DFT results

With r2SCAN, we obtain for tetragonal Ta<sub>4</sub>CuGe in P4/mcc a volume of 16 Å³/atom. Calculations on BaZnIn4 in Cmcm with r2SCAN yield a volume of 27 Å³/atom. Calculations on tetragonal Li<sub>4</sub>Pd<sub>3</sub> in I4/mmm with r2SCAN yield a volume of 13 Å³/atom. Calculations on orthorhombic Ti<sub>4</sub>GaC<sub>2</sub> in Cmcm with r2SCAN yield a volume of 13 Å³/atom. Calculations on tetragonal CdFeI<sub>4</sub> in I-4 with r²SCAN+U+rVV10 yield a volume of 39 Å³/atom. Calculations on trigonal Nb<sub>3</sub>SIBr<sub>3</sub>Cl<sub>3</sub> in P3m1 with r²SCAN+rVV10 yield a volume of 25 Å³/atom. Calculations on tetragonal Sr<sub>2</sub>NiBiN in P4/mmm with r2SCAN yield a volume of 24 Å³/atom. Calculations on monoclinic RaBOF<sub>3</sub> in P2<sub>1</sub>/c with r2SCAN yield a volume of 14 Å³/atom. With r²SCAN+rVV10, we obtain for triclinic C<sub>15</sub>H<sub>11</sub>AgCl<sub>3</sub>N<sub>5</sub>O<sub>3</sub> in P-1 a volume of 11 Å³/atom. Calculations on Mg3AsP in P21/m with r²SCAN+rVV10 yield a volume of 24 Å³/atom. With r²SCAN+rVV10, we obtain for trigonal Ba<sub>2</sub>LaSe<sub>3</sub> in P-3m1 a volume of 33 Å³/atom. With r2SCAN, we obtain for triclinic W<sub>3</sub>TeO<sub>12</sub> in P1 a volume of 13 Å³/atom.